compound  space group  method  remark  formation enthalpy [eV/atom]  expt.
14H-silicon carbide  -  DFT (PBE)  doubtful: it includes the strain energy of another functional's geometry  -0.3  SiC (β, cubic, F-43m): formation enthalpy = -65.3 kJ/mol, or -0.338 eV/atom (298 K)
MgZnSi2O6  Cm  MACE-MPA-0 (machine-learned potential)  -  -2.4  -
sodium lanthanum titanate  P4/mmm  WC  doubtful: it includes the strain energy of another functional's geometry  -3.2  -
TaNb3C2N2  R-3m  MACE-MPA-0 (machine-learned potential)  -  -0.8  -
CGeSi14  P-4m2  r2SCAN meta-GGA  -  0.1  -
Sc6FeTe2  P-62m  SevenNet-l3i5 (machine-learned potential)  -  -0.6  -
EuNi7In6  Ibam  PBE+U  -  -0.2  -
NaHZnP2O7  P-1  DFT (PBE)  -  -2.0  -